crystal & symmetry & case & method & remark & result \\
\hline
OH-terminated SiO2(101) (α-cristobalite, single silanols, 4.9 OH nm⁻²) & - & etch step (*O)3Si(NH2) + HF(g) + H2O(g) → (*O)3SiF + H2O(g) + NH3(g) (HF replacing NH2, with H2O as the proton's relay), periodic slab with a lateral area of 1.63 nm² & HSE06-D3(BJ)//r2SCAN+rVV10 with a CCSD(T) cluster correction & not checked against measurements & ΔE_ads of the co-adsorbed reactant pair (negative if favorable) -1.18 eV; ΔE_rxn with reactants and products at infinite separation -0.61 eV; reaction energy before product desorption (relative to isolated reactants) -1.78 eV; energy change on desorption of both gaseous product molecules 1.17 eV \\
low-density non-crystalline InGaZnO4 (mass density 5.24 g/cm³) & - & O atom (bonded to 1 Ga and 2 Zn; 2.81 Å from the defect) at interstitial H (charge -1; as H on metal; nearest metals Zn at 1.6 Å, Zn at 1.8 Å, Zn at 3.3 Å, Ga at 3.4 Å and Ga at 3.7 Å) & r2SCAN meta-GGA & such values missed their lab check; a learned potential made the glass; usually not the lowest form at this charge; the sign means little, as η is near 1 & C_Q (e²qQ/h) of ¹⁷O 4.34 MHz; electric field gradient asymmetry parameter 0.93 \\
equilibrium in water between reactants [VO(O2)(H2O)4]⁺ + H2O2 and products [VO(H2O2)(O2)(H2O)3]⁺ + H2O & - & ligand, in any protonation state: peroxide & PBE0-D3(BJ)/SMD//B3LYP-D4 with 12 explicit outer waters & not checked against measurements, and ωB97M-V/SMD's mean absolute error on binding constants is 1.8 log units & log K at 25 °C 0.1 \\
bare silicon (001) surface with a 2×1 reconstruction & - & band of the Si-Si stretch of Si bonded to three Cl and Si (mixed with the symmetric Si-Cl stretch of Cl bonded to Si; one mode per cell) at the reacting site after the step SiHCl3(g) → SiCl3* + H* (at the two atoms of one dimer (bare Si and bare Si)), lateral cell size 2.4 nm² & rev-vdW-DF2 & not checked against measurements; the product may have lower forms & out-of-plane IR intensity per cell 6.2 km/mol \\
RuCp2 adsorbed on bare monoclinic HfO2(-111) & - & adsorbed without dissociation, 0.76/nm² & r2SCAN+rVV10 & not checked against measurements & adsorption energy, defined as E(adsorbate/surface) − E(surface) − E(free adsorbate) -0.94 eV \\
Cu80N20 (amorphous) & - & amorphized by a melt-quench cycle & r2SCAN on PBEsol geometries & some light atoms bonded to each other; partly a metal with trapped N2 molecules; its elements have begun to separate, so it may depend on the cell's size; not fully relaxed; a learned potential made the glass & approximate relative weight of Cu states in the projected DOS at E_F 87 %; approximate relative weight of N states in the projected DOS at E_F 13 % \\
Ti solute atom at the [0001]-tilt Σ7 (21-30) symmetric GB in hexagonal close-packed Ru & - & A = 0.61 nm² per solute & r2SCAN meta-GGA & this method missed its lab check & min E_seg vs. substitutional solute in bulk Ru (E_seg < 0: segregation favored) -0.97 eV \\
Ti2AlC & P6_3/mmc & O at a vacancy trap on the Al sublattice & RPBE on rescaled r2SCAN geometries & not checked against measurements & log₁₀(N_vac/N_host) for a trapped O fraction of 0.5 at T = 100 °C -8.7; log₁₀(N_vac/N_host) for a trapped O fraction of 0.5 at T = 400 °C -5.2; log₁₀(N_vac/N_host) for a trapped O fraction of 0.5 at T = 800 °C -3.6 \\
alpha-Al2O3 & R-3c & Ru on Al's site, net spin 1 μB at charge -4 and 0 μB at charge -5 & DD-r2SCAN & one charge is never the lowest (negative U); an unsure charge correction; such values missed their lab check & E_rel (q = -4, from the q = -5 geometry) 1.36 eV; S (q = -4, from the q = -5 geometry) 24; ħω_eff, charge state q = -4, along the -4/-5 configuration coordinate 46 meV; E_rel (q = -5, from the q = -4 geometry) 1.39 eV; S (q = -5, from the q = -4 geometry) 24; ħω_eff, charge state q = -5, along the -4/-5 configuration coordinate 48 meV \\
splitting of CHCHCCHCH* into co-products CHCHCCH* and CH* on the (110) face of molybdenum & - & - & rev-vdW-DF2 & not checked against measurements & surface reaction energy ΔE, each adsorbate in its own cell -0.70 eV \\
a-TiO2 (4.1 OH/nm²) & - & tetrakis(dimethylamido)hafnium adsorbed on a full inhibitor layer of butylphosphonic acid (bound by BuPO3H2 + OH* → PC4H10O3* + H2O; 3.4 per nm²), lateral cell area: 1.46 nm² & transition-state theory on HSE06-D3(BJ)//r2SCAN+rVV10 & not checked against measurements; one patch of a glass that a learned potential made; with estimated vibrations & Arrhenius activation energy E_a,des for desorption of the intact molecule, T = 250 °C 0.94 eV; log10(k_des/s⁻¹) for molecular desorption at 150 °C 7.9; log10(k_des/s⁻¹) for molecular desorption at 250 °C 10.0; log10(k_des/s⁻¹) for molecular desorption at 350 °C 11.5 \\
monoclinic ZrO2 & - & Os_Zr, μ_tot(q = +2) = 2 μB, μ_tot(q = +1) = 3 μB & DD-r2SCAN & - & transition level ε(2+/1+) measured from the VBM 1.59 eV; transition level ε(2+/1+) measured down from the CBM 4.42 eV \\
β-Si3N4(0001) with 6.0 NH2 and 6.0 NH per nm² & - & surface Si atom (bonded to 3 N, and to O of the adsorbate; 1.4 Å below the adsorbate-free surface's top heavy atom) beside reacted HCHO (turned into CH4NO (with NH2 from the slab, on Si)), coverage 0.67 per nm² & r2SCAN on r2SCAN+rVV10 geometries & other products may be lower & ground-state Bader charge of Si 3.12 e; QTAIM charge of Si in the presence of the core hole, including the hole's charge 3.16 e \\
clean Si0.75Ge0.25(001)-(2×1) surface, pseudomorphically strained to Si (−1.0% strain) & - & reaction BH3(g) → BH2* + H* (dissociative adsorption) at the two atoms of one dimer (bare Ge and bare Ge), 2.36 nm² slab cell & rev-vdW-DF2//r2SCAN+rVV10 & r2SCAN+rVV10 missed its lab check on barriers; one random arrangement of the alloy & activation energy with respect to the adsorbed reactant 0.17 eV; TS energy vs. separated reactants -1.10 eV; energy barrier of the reverse step 0.10 eV \\
the reaction N2H4* → 2 NH2* on Cu(111) & - & - & harmonic transition-state theory on RPBE//rev-vdW-DF2 & - & lg(k_fwd/s⁻¹) at 200 °C 3.9; lg(k_fwd/s⁻¹) at 300 °C 5.5; lg(k_fwd/s⁻¹) at 400 °C 6.6; log10 of the reverse rate constant in s⁻¹ at 300 °C, per site at unit coverages 0.0; log10 of the reactive sticking coefficient at 300 °C -9.0 \\
one Li atom adsorbed on 6% biaxially tensile-strained free-standing pristine monolayer h-BN & - & - & HSE06+rVV10 on r2SCAN+rVV10 geometries & not checked against measurements & out-of-plane migration barrier through the layer from the landing site 3.96 eV \\
TiSi2 & Fddd & (011) slab, outer planes as cut: Si2/Ti2/Si2/Si2 at depths of 0.0/1.0/1.9/3.0 Å, axes: 4.8 × 8.3 × 8.5 Å & RPBE//rev-vdW-DF2 & not checked against measurements & surface energy σ 1.74 J m-2 \\